DFT results

| Formula | Space group | System | Method | Cell volume per atom [Å³/atom] |
|---|---|---|---|---|
| monoclinic Hg3Zn2Se5 | Cm | - | r2SCAN meta-GGA | 26.6 |
| AgNiS2 | P63/mmc | +2.25% biaxial strain in the (0001) plane | rMS-RPBEl | 18.3 |
| MgHg3S4 | R3m | - | PET-MAD-S 1.6 (machine-learned potential) | 25.3 |
| tetragonal AlCoNi2C | P4/mmm | - | r2SCAN meta-GGA | 10.4 |